Simulation summary

C14 Laves phase NbFe2 (space group P63/mmc); DFT (PBE); magnetic moment: 0.73 μ_B/atom
Ni4CoFe5 (space group #12), [010]–[001] shear strain: +2.25%; DFT (PBE); magnetic moment: 1.70 μ_B/atom